## Hf_Al at the 180° domain wall parallel to (10-10) in hexagonal wurtzite AlN, zigzag wall with the IDB* structure, biaxial strain ⊥ c = +4%, q = +1, wall area 94 Å²/defect, wall planarity enforced during motion
HSE06 on r²SCAN+rVV10 geometries results
remark: not checked against measurements; uncorrected for its images' field, which can attract the wall
ΔE‡ of the domain-wall step through the defect, easier direction: 1.708 eV
E_b (wall step through the defect, harder direction): 1.792 eV
maximum cumulative energy rise as the domain wall passes the defect, easier direction: 2.097 eV
overall energy barrier for the domain wall to pass the defect, harder direction: 2.127 eV

## gaseous MoCl4(NEt2), name: tetrachloro(diethylamido)molybdenum
B2GP-PLYP-D3(BJ)//ωB97X-D3(BJ) results
remark: not checked against measurements; the ion is at best metastable
adiabatic ionization energy: 7.81 eV

## bare CoSi2(111), ending in a Si-Co-Si trilayer, N atom (in H7NSi3; bonded to 3 Si, and to Si of the surface) of reacted trisilylamine (split into H7NSi3 (on Co and Si), H (on Co) and H (on Co and Si)), coverage 0.91 per nm²
r²SCAN+rVV10 results
remark: other products may be lower
smallest bond length d(N–Si): 1.78 angstrom
max. N-Si bond distance: 1.86 angstrom
N–Si(surf) bond length: 1.89 angstrom
height along the surface normal, measured from the adsorbate-free slab's topmost heavy atom: 1.9 angstrom

## amorphous In-Ga mixed oxide with a molar In-to-Ga ratio of 1:2, O atom (bonded to 2 In and 1 Ga at 1.85 to 2.22 Å), quenched structure 2, no defects
r²SCAN results
remark: such values missed their lab check; a learned potential made the glass
¹⁷O NMR quadrupolar coupling parameter C_Q: 5.89 MHz
asymmetry parameter of the nuclear quadrupole interaction: 0.26

## corundum (Al2O3), defect pair of H in an interstitial position and H in an interstitial position, charge 0, Ci symmetry, local vibrational mode: the 3rd highest of 5, a hindered rotation of H2, far from harmonic
r²SCAN results
harmonic frequency ω: 1253 cm-1
harmonic frequency with both H atoms of the defect replaced by D: 898 cm-1

## wz-ZnO with a cation-site Mg concentration of 75%, stress-free, single Mg36Zn12O48 special quasirandom structure, collective polarization reversal through the hexagonal-BN-like intermediate
r²SCAN results
remark: the same calculation in r2SCAN+rVV10 missed its lab check; real films switch at far lower fields
E_c (intrinsic, max. path slope, forward): 12.0 MV/cm
theoretical intrinsic coercivity from the steepest slope of the polarization-reversal path, backward: 12.1 MV/cm

## CHCHO* → C2H2* + O* on W(110)
rev-vdW-DF2 results
stretched C-O bond length in the TS geometry (bond breaking): 1.64 angstrom
TS imaginary mode frequency with a frozen slab (absolute value): 452 cm-1
q_ads(TS), net Bader charge: -1.73 e
ZPE difference between transition state and initial state: -0.04 eV

## amorphous Si3N4 with 4.3 NH2 and 4.3 NH per nm², reaction N-H* + MoO2Cl2 → N-MoO2Cl* + HCl at a full inhibitor layer of pinacolborane (bound by HBpin + H* → BC6H12O2* + H2; 1.7 per nm²), less one molecule per cell,, 1.16 nm² cell, gas at 10 Pa
transition-state theory on optB88-vdW//r²SCAN+rVV10 results
remark: not checked against measurements; its edge-sharing tetrahedra may be unusually reactive; one patch of a glass that a learned potential made; the slab has a lower form; with estimated vibrations
Arrhenius activation energy E_a with the adsorbed state as initial state, T = 400 °C: 1.25 eV
log10 of the surface reaction rate constant relative to the adsorbed state, k in s⁻¹, T = 400 °C: 3.8
log10 of the reverse rate constant in s⁻¹ at 400 °C: 9.9
E_a for desorption of the gaseous product (Arrhenius, 400 °C): 0.54 eV
log10 of the desorption rate constant of the gaseous product in s⁻¹ at 400 °C: 11.3
log10 of the fraction of impinging molecules that react at 400 °C: -2.2

## pristine (010) facet of Pnma NiSi (smallest lattice constant b), surface Si atom (bonded to 4 Ni and Si, and to Cl and Mo of the adsorbate; 0.2 Å above the adsorbate-free surface's top heavy atom) beside intact adsorbed MoOCl4, adsorbate coverage of 0.89 per nm²
r²SCAN+rVV10 results
remark: the thin slab distorts; the surface is metastable, as it has a lower form; at best metastable, as a reacted form is lower
smallest bond length d(Si–Ni): 2.33 angstrom
max. Si-Ni bond distance: 2.51 angstrom
r(Si-Si): 2.51 angstrom
d(Si–Cl_ads): 2.27 angstrom
d(Si–Mo_ads): 2.54 angstrom

## a-SiO2 (4.1 OH/nm²), band of the umbrella of SiH3 bonded to O (one mode per cell) at the reacting site before the step O-H* + O-SiH3* → (O)2SiH2* + H2 (earlier: SiH3(NiPr2) binds at O-H and loses NiPr2 as HNiPr2), supercell cross-section 1.5 nm²
r²SCAN+rVV10 results
remark: one small patch, and a learned potential made the glass
contrib. of named motion to band: 68 %

## the asymmetric 40.5° grain boundary (5 -14 3)/(-5 -13 6) (Σ23) in fcc Al
r²SCAN results
excess volume per unit interface area: 0.37 angstrom
shortest Al–Al interatomic distance: 2.53 angstrom

## amorphous HfO2 bearing 6.7 fluorine atoms per square nanometer, C atom (bonded to H, N and C; one of 2 alike) of intact adsorbed pyridine, adsorbate coverage of 0.84 per nm²
r²SCAN ΔSCF on r²SCAN+rVV10 geometries results
remark: its lab check passed, but had no case like this; one small patch, and a learned potential made the glass; the surface is metastable, as it has a lower form
BE(C 1s) relative to E_vac of the surface prior to adsorption (single-line experimental calibration): 291.61 eV